| formula | symmetry | case | theory | remark | result |
|---|---|---|---|---|---|
| AlHf3C2 MAX phase | - | neutral V(Hf) center (3-fold site), 36 atoms/cell | DFT (LDA) | - | density of states within about 0.4 eV of the Fermi energy 0.306 states/eV per atom |
| Sc3Zn2In | P4/mmm | W substituting for Sc (8-fold site), 1 in 12 | DFT (PBEsol) | - | substitution energy 2.11 eV |
| Pt9Hf2Sb | P4/mmm | neutral V(Pt) center (site 1 of 4), 24 atoms per supercell, pure elements as reference | DFT (r2SCAN) | - | formation energy 0.49 eV |
| BiSnCa2O6 | R3 | neutral V(Ca) center (site 1 of 2), 30 atoms/cell | hybrid DFT (HSE06) | - | density of states within about 0.4 eV of the Fermi energy 0.074 states/eV per atom |
| ordered Cd0.5Zn0.5Se0.875Te0.125 | Pm | neutral Te(Cd) center (site 2 of 4), 32 atoms/cell | HISS | - | calculated maximum bandgap in the neighbourhood of the Fermi energy 1.202 eV; calculated HOMO-LUMO energy gap ΔEHL 1.202 eV |
| TiWCoPt | Pmmm | neutral Pt vacancy, 32-atom cell, from the pure elements | DFT (LDA) | doubtful: it includes the strain energy of another functional's geometry | formation energy 4.36 eV |
| RbSbF3Br | P-1 | Ge(Sb) center, 1 out of 6 | hybrid DFT (HSE06) | doubtful: the result may have an error that comes from the set-up or the analysis | maximum site-projected spin moment 0.175 μ_B |
| RhKTe2 | P-3m1 | (10-10) surface plane, 10.6 Å slab | hybrid DFT (HSE06) | - | calculated smallest direct gap 0.919 eV |